[DFT-HSE06] Y2ScTe4 (No. 12): calculated min. direct gap = 0.66 eV